First-principles data

Calculations on germanium disulfide in P2₁/c with HSE06+D3 yield a theoretical energy band gap of 3.70 eV. In experiments on GeS2 (amorphous), the optical gap is 3.07 eV (298 K, Tauc gap). With rVV10, we obtain for C₂H₆Zn in P2₁/c (at p = 1 GPa) a V/N of 8.9 Å3/atom. Calculations on SrPtAl₂ in P2₁/m with HSE yield a theoretical energy band gap of 0.00 eV. Calculations on Sr₂Se₃ in P-1 with GGA-PBEsol yield a lowest optical phonon frequency at Γ (imaginary shown as negative) of 66.71 cm⁻¹. With OFR2, we obtain for CoAgCuAl₅ in P3m1 a density of states within about 0.2 eV of the Fermi energy of 0.312 states/eV per atom. With HSE, we obtain for Ag2SbGaSe4 in Ama2 a theoretical energy band gap of 0.36 eV. Calculations on ordered Ga₀.₂Al₀.₈P₀.₈As₀.₂ in R3m with TPSS yield a theoretical lowest direct bandgap of 2.020 eV. With HSE, we obtain for BaAs2O6 in C2/c (-1.5% uniaxial strain along [001]) an a-axis lattice constant of 7.359 Å, a unit-cell edge length b of 17.91 Å, a unit cell dimension c of 4.927 Å, a theoretical density of 4.975 g/cm³, an average nearest-neighbour interatomic distance of 1.847 Å and a d_min(O–first shell) of 1.650 Å. Calculations on ordered Ba₂NBr₀.₅I₀.₅ in R-3m with r2SCAN-L yield an electron effective mass m* of 0.60 m0. Calculations on ordered Ga₀.₂Al₀.₈P₀.₂As₀.₈ in R3m (+3.38% shear, axes [1-100] and [11-20]) with r²SCAN yield an average nearest-neighbour interatomic distance of 2.418 Å, a d_min(Al–first shell) of 2.374 Å and a d_max from Al to its first coordination shell of 2.460 Å. With SevenNet-l3i5 (machine-learned potential), we obtain for FeCoPd₂ in Pmmm a bulk modulus K of 185 GPa. Calculations on indium beta-alumina (InAl₁₁O₁₇) ((10-10) biaxial strain, ε = +2%) with HSE yield a theoretical energy band gap of 4.76 eV. Calculations on Au3Zn8 in C2/m with PET-OMat-S (machine-learned potential) yield a V/N of 15.6 Å3/atom. Calculations on Ta₆W₅Nb in Immm ((001) biaxial strain, ε = -0.5%) with r²SCAN yield a density of states within about 0.4 eV of the Fermi energy of 0.837 states/eV per atom, an energy relative to the unstrained structure of 0.924 meV/atom and a mean in-plane normal stress in the tension-positive convention of -1.769 GPa. Calculations on In₄Bi in P-3m1 (+2.4% shear, axes [0001] and [11-20]) with MACE-MPA-0 (machine-learned potential) yield an energy relative to the unstrained structure of 0.172 meV/atom and a shearing stress (τ) of 0.076 GPa. With r²SCAN, we obtain for TiPdSi₂ in P4/mmm ((001) biaxial strain, ε = +2%) a density of states within about 0.2 eV of the Fermi energy of 0.456 states/eV per atom, an energy relative to the unstrained structure of 7.400 meV/atom and a mean in-plane normal stress in the tension-positive convention of 3.930 GPa.